Task: estimate the r2SCAN result for an O atom (bonded to 2 In and 1 Ga; 3.83 Å from the defect) at interstitial H (charge +1; as a hydroxyl; nearest metals Ga at 2.3 Å, Zn at 2.6 Å, Zn at 2.7 Å, Ga at 2.9 Å and In at 3.1 Å) in InGaZnO4 in a low-density amorphous state at 5.53 g/cm³ (remark: not checked against measurements; a learned potential made the glass; without the cell's charged background, about 0.2 eV higher per unit of positive charge; with the core hole its sign may differ).
Answer: initial-state contribution to the O 1s binding energy shift from the average over O atoms in the defect-free film -0.35 eV and O 1s BE shift (initial state only, same atom, defective minus pristine) 0.06 eV